Calculations on the dissociation of adsorbed HCHO into adsorbed CH2 and O on CH2CHCHCH2-precovered Ru(0001) (2.0 CH2CHCHCH2 per nm²) (1.02 nm² cell) with r2SCAN+rVV10//rev-vdW-DF2 (remark: the same calculation in rev-vdW-DF2 missed its lab check on clean surfaces' barriers; any barrier to entering the layer is left out) yield an ETS − E(gas-phase reactant) of -0.69 eV.

With optB88-vdW//rev-vdW-DF2, we obtain for AlH(CH3)2* → Al(CH3)2* + H* on I-precovered Al/Sc-terminated Al3Sc(111) (5.2 I/nm²) (1.16 nm² cell) (remark: the same calculation in rev-vdW-DF2 missed its lab check on clean surfaces' barriers; any barrier to entering the layer is left out) an ETS − E(gas-phase reactant) of -1.14 eV.

With rev-vdW-DF2, we obtain for the dissociation of adsorbed SiCl3OH into adsorbed SiCl2OH and Cl on the O-covered, Si-terminated Mo3Si(110) surface (11.8 O nm⁻²) (1.35 nm² cell) (remark: this method missed its lab check on clean surfaces' barriers; the layer has a lower arrangement that the search missed; the surface itself rearranges) an ETS − E(gas-phase reactant) of 0.32 eV.

With rev-vdW-DF2, we obtain for (CH3)3CNH2* → CH3C(CH2)(CH3)NH2* + H* on Rh(111) with 2.5 Me-amd per nm² (1.57 nm² cell, Me-amd: N,N'-dimethylacetamidinate) (remark: this method missed its lab check on clean surfaces' barriers; any barrier to entering the layer is left out) an ETS − E(gas-phase reactant) of -0.35 eV.

With r2SCAN+rVV10//rev-vdW-DF2, we obtain for SiH3N(CH3)2(ads) → SiH2N(CH3)2(ads) + H(ads) on CoSi2(110) with mixed Co/Si termination (remark: the same calculation in rev-vdW-DF2 missed its lab check; it probably has a faster way to split; DFT didn't follow the whole path) an ETS − E(gas-phase reactant) of -0.90 eV.

With RPBE//rev-vdW-DF2, we obtain for the reaction Si2Cl6* → 2 SiCl3* on Ni/Si-terminated NiSi(111) precovered with 1.9 (Cp) per nm² (1.54 nm² cell) (remark: the barrier may be too low, as DFT didn't follow the whole path; DFT didn't follow the whole path) an ETS − E(gas-phase reactant) of 1.91 eV.

With optB88-vdW//rev-vdW-DF2, we obtain for H loss from adsorbed Co(CH2CHCH2)(CO)3 to give Co(CH2CHCH)(CO)3* and H* on Co/Si-terminated CoSi(100) with 20.5 atoms/nm² of predeposited Co (1.56 nm² cell) (remark: the same calculation in rev-vdW-DF2 missed its lab check on clean surfaces' barriers; DFT didn't follow the whole path) an ETS − E(gas-phase reactant) of -2.94 eV.

With r2SCAN+rVV10//rev-vdW-DF2, we obtain for the reaction MoF5* → MoF4* + F* on Mo(110) precovered with 7.1 CH3 per nm² (1.12 nm² cell) (remark: the same calculation in rev-vdW-DF2 missed its lab check on clean surfaces' barriers; the barrier may be too high, as the path starts above the reactants' lowest state) an ETS − E(gas-phase reactant) of -2.63 eV and a ΔETS relative to the clean surface (gas-phase reference for both) of 1.81 eV.

Calculations on the reaction Ir(MeCp)(chd)* → Ir(cyclo[CH2CHCHCHCHCH])(MeCp)* + H* on Ir(211) precovered with 7.7 O per nm² (1.82 nm² cell, chd: 1,3-cyclohexadiene) with RPBE//rev-vdW-DF2 (remark: the barrier may be far too high, as the path may not begin at the reactant's lowest pose) yield an ETS − E(gas-phase reactant) of 3.43 eV.

With rev-vdW-DF2, we obtain for the reaction AlH3(N(CH3)3)* → AlH2(N(CH3)3)* + H* on Al-terminated Al3Ti(110) precovered with 7.1 CH3 per nm² (1.4 nm² cell) (remark: this method missed its lab check on clean surfaces' barriers; the layer has a lower arrangement that the search missed; the layer rearranges into a higher form than its reference, and a lower one may exist; the search may have missed a lower arrangement of the layer; the layer is metastable) an ETS − E(gas-phase reactant) of -0.60 eV and a ΔETS relative to the clean surface (gas-phase reference for both) of 0.80 eV.

With optB88-vdW//rev-vdW-DF2, we obtain for the reaction TiCpCl3* → TiCpCl2* + Cl* on Al-terminated γ-TiAl(110) precovered with 6.6 H per nm² (1.37 nm² cell) (remark: the same calculation in rev-vdW-DF2 missed its lab check on clean surfaces' barriers; counts from the reactant's rearranged layer; the top may be too high, as its layer is in a higher form than the reactant's) an ETS − E(gas-phase reactant) of -1.82 eV.

With rev-vdW-DF2, we obtain for Cl loss from SiH3Cl* to give SiH3* and Cl* on the Si-terminated (112) facet of tetragonal-phase WSi2 already carrying 6.4 Br adatoms per nm² (1.24 nm² cell) (remark: this method missed its lab check on clean surfaces' barriers; the layer has a lower arrangement that the search missed; the surface itself rearranges; the layer rearranges into a higher form than its reference, and a lower one may exist) an ETS − E(gas-phase reactant) of 1.37 eV.